Formula & Symmetry & Case & Method & Remark & Result \\
\hline
monoclinic Cd$_{2}$IP$_{3}$ & C2/c, #15 & free holes & HSE06 + spin-orbit coupling & - & highest power factor over relaxation time (300 K) 10 ×10¹⁰ W/(m K² s); highest power factor over relaxation time (600 K) 26 ×10¹⁰ W/(m K² s); highest power factor over relaxation time (900 K) 38 ×10¹⁰ W/(m K² s) \\
La3AlS6 & Cmc21 & holes & HSE06 + spin-orbit coupling & - & highest power factor over relaxation time (300 K) 8.4 ×10¹⁰ W/(m K² s); highest power factor over relaxation time (600 K) 15 ×10¹⁰ W/(m K² s); highest power factor over relaxation time (900 K) 20 ×10¹⁰ W/(m K² s) \\
Hg2CdSe2S & Cmc21 & electrons & r²SCAN + spin-orbit coupling & The undoped crystal's own electrons and holes change the coefficient by 10 μV/K or more up to 10¹⁸ per cm³ at 600 K and up to 10¹⁹ at 900 K, and the second set's often at heavier doping and lower temperature too. Those values hang on the gap, and on giving electrons and holes the same relaxation time. r2SCAN usually makes a gap too narrow. HSE06 gives these bands a gap of 0.54 eV & highest power factor over relaxation time (300 K) 0.51 ×10¹⁰ W/(m K² s); highest power factor over relaxation time (600 K) 1.9 ×10¹⁰ W/(m K² s); highest power factor over relaxation time (900 K) 3.9 ×10¹⁰ W/(m K² s) \\
trigonal C$_{2}$PdRb$_{2}$ & P$\bar{3}$m1, #164 & free holes & HSE06 + spin-orbit coupling & - & highest power factor over relaxation time (300 K) 53 ×10¹⁰ W/(m K² s); highest power factor over relaxation time (600 K) 95 ×10¹⁰ W/(m K² s); highest power factor over relaxation time (900 K) 130 ×10¹⁰ W/(m K² s) \\
monoclinic HgTe$_{2}$Zn & Cm, #8 & electron carriers & r²SCAN + spin-orbit coupling & The undoped crystal's own electrons and holes change the coefficient by 10 μV/K or more up to 10¹⁸ per cm³ at 900 K, and the second set's often at heavier doping and lower temperature too. Those values hang on the gap, and on giving electrons and holes the same relaxation time. r2SCAN usually makes a gap too narrow. HSE06 gives these bands a gap of 0.72 eV & highest power factor over relaxation time (with a coefficient of at least 100 microvolt per K, 900 K) 4.2 ×10¹⁰ W/(m K² s) \\
BaAuSeF & Cmme & electrons & HSE06 + spin-orbit coupling & - & highest power factor over relaxation time (with a coefficient of at least 100 microvolt per K, 300 K) 5.2 ×10¹⁰ W/(m K² s) \\
triclinic Na$_{2}$O$_{7}$S$_{2}$ & P$\bar{1}$, #2 & electron carriers & HSE06 + spin-orbit coupling & - & highest power factor over relaxation time (300 K) 3.1 ×10¹⁰ W/(m K² s); highest power factor over relaxation time (600 K) 8.6 ×10¹⁰ W/(m K² s); highest power factor over relaxation time (900 K) 16 ×10¹⁰ W/(m K² s) \\
monoclinic AgCdInSe$_{3}$ & Cm, #8 & free holes & HSE06 + spin-orbit coupling & - & highest power factor over relaxation time (300 K) 11 ×10¹⁰ W/(m K² s); highest power factor over relaxation time (600 K) 21 ×10¹⁰ W/(m K² s); highest power factor over relaxation time (900 K) 30 ×10¹⁰ W/(m K² s) \\